crystal & space group & functional & reflectivity at 450 nm [%] & reflectivity at 550 nm [%] & reflectivity at 633 nm [%] & reflectivity at 650 nm [%] \\
\hline
EuNi$_2$Cu$_3$ & P6/mmm & r²SCAN & 56 & 53 & 60 & 61 \\
SrAuZn$_2$Ga & Imm2 & r²SCAN & 66 & 68 & 70 & 71 \\
D019 Mn$_3$Ge & - & r²SCAN & 47 & 49 & 51 & 52 \\
Ca2Pt4InSn3 & P-4m2 & r²SCAN & 49 & 63 & 61 & 63 \\
CaZn$_2$Sn$_2$ & P4/nmm & r²SCAN & 61 & 59 & 54 & 53 \\
Mo$_2$AsS$_2$ & P2$_1$/m & r²SCAN & 44 & 42 & 39 & 39 \\
Y2BiSb & R-3m & r2SCAN+rVV10 & 39 & 40 & 40 & 40 \\
Sc$_5$PdAl$_4$ & P4/mmm & r²SCAN & 53 & 57 & 59 & 59 \\
Pa$_2$OsSi$_2$ & Immm & r²SCAN & 51 & 56 & 59 & 60 \\
BaScSb & I4/mmm & r2SCAN+rVV10 & 33 & 36 & 34 & 32 \\
SrMg$_4$Au$_2$ & P4$_2$/mnm & r²SCAN & 73 & 77 & 76 & 77 \\
LaSc2Pd & P4/mmm & r²SCAN & 61 & 59 & 60 & 60 \\